Simulation summary

crystal	symmetry	theory	result
orthorhombic Mg8CuAu2 intermetallic	Immm	r²SCAN	density of states at the Fermi level 0.32 per eV per atom
triclinic K2NbO15Si6	P-1	HSE06	calculated VBM–CBM gap 2.38 eV
tetragonal K2MnBr5 (potassium manganese bromide)	I4mm	r2SCAN+U+rVV10	Mn–Br nearest-neighbor distance 2.48 Å; K–Br nearest-neighbor distance 3.50 Å
hexagonal MgNi3Si2 (magnesium nickel silicide)	P6/mmm	r²SCAN	V/N 12.8 Å3/atom
orthorhombic La5Ag2Si2 (lanthanum silver silicide)	Cmce	r²SCAN	ΔH_f -0.47 eV/atom
YTa3O9	P21/m	r²SCAN	Ta–O nearest-neighbor distance 1.84 Å; Y–O nearest-neighbor distance 2.32 Å
cubic TiCoNiGa intermetallic	F-43m	r²SCAN	bulk modulus K 179 GPa
tetragonal PbFePa2O8 (lead iron protactinium oxide)	I-4	r²SCAN	local magnetic moment on Pb -0.04 μ_B; local magnetic moment on Fe 3.79 μ_B